Formula, Theory, Nearest-neighbour distance to Rh at the foot of the step [Å], Bader atomic charge at the step foot [e], Magnitude of the Hirshfeld spin moment at the step's foot [μB]
"single copper adatom at an A-type step, with its square microfacet, on Rh(111)", DFT (PBEsol), 2.48, 0.16, 0.00